Pd$_4$Ag$_3$Sn$_2$ (space group C2/m) | PET-OMat-S (machine-learned potential) | shear modulus (Hill average): 25.11 GPa | Young's modulus (Hill average): 70.30 GPa | Poisson's ratio (Hill average): 0.400 | longitudinal speed of sound in a polycrystal: 3.782 km/s | transverse speed of sound in a polycrystal: 1.545 km/s | elastic Debye temperature: 201.3 K